Computed values

Task: estimate the PBEsol result for the (001) facet of Rh2Al9 in P21/c (film 4.3 angstroms in thickness).
Answer: avg. NN distance rNN 2.443 angstrom, geometric slab thickness excluding atomic radii 3.880 angstrom and shortest interatomic contact 2.373 angstrom

Q: What does PBEsol give for the (001) facet of halite (NaCl) (film 8.4 angstroms in thickness)?
A: The avg. NN distance rNN is 2.773 angstrom, the geometric slab thickness excluding atomic radii is 5.678 angstrom and the shortest interatomic contact is 2.748 angstrom.